Within CHGNet 0.3.0 (machine-learned potential), orthorhombic tin lead selenide (SnPb₃Se₄) (#65) (biaxially strained by -0.75% in the (001) plane) is found to have a volume of 29.3 A^3/atom.

monoclinic indium gallium antimonide (InGaSb₂) (#8) (biaxially strained by -1.2% in the (100) plane) was studied in DFT (PBEsol), where its volume equals 31.0 A^3/atom.

Within MACE-MPA-0+D3(BJ) (machine-learned potential), monoclinic GeSi₃O₈ (#10) is found to have a volume of 8.3 A^3/atom.

Within PET-MAD-S 1.6 (machine-learned potential), monoclinic SiGe (#8) is found to have a volume of 21.4 A^3/atom.

Within DFT (PBE), monoclinic CSi₂ (#8) is found to have a volume of 12.9 A^3/atom.

tetragonal magnesium mercury chloride (MgHgCl₄) (#115) (at a pressure of 2 GPa) was studied in PBEsol+D3(BJ), where its volume equals 21.8 A^3/atom.

orthorhombic InB₇N₈ (#35) was studied in rev-vdW-DF2, where its volume equals 9.8 A^3/atom.

Within DFT (PBE), orthorhombic Ag-Cu-Al compound Ag₃CuAl₈ (#21) (biaxially strained by -0.8% in the (001) plane) is found to have a volume of 17.0 A^3/atom.